DFT results

| crystal | space group | case | functional | remark | result | observed |
|---|---|---|---|---|---|---|
| Ti₂TaNi | P4/mmm | (110) slab, thickness t = 8.4 Å | r2SCAN+rVV10 | doubtful: it includes the strain energy of another functional's geometry | surface energy 2.42 J/m^2 | - |
| PdBiTe | P213 | (001) surface, 13.3 Å film | optB88-vdW | - | computed band gap Eg 0.00 eV | bulk PdBiTe (cobaltite type, P213): band gap = 0 eV (a metal, no gap) |
| HCrO2 | Pc | Mn substituting for Cr, 1 in 12 | vdW-DF | - | net spin magnetization integrated over the cell 1 μ_B; largest on-site spin moment 3.534 μ_B | - |
| BaCuCrTe₃ | P2₁/m | (010) slab, thickness t = 4.2 Å | optB88-vdW | - | CBM depth below vacuum 4.35 eV | - |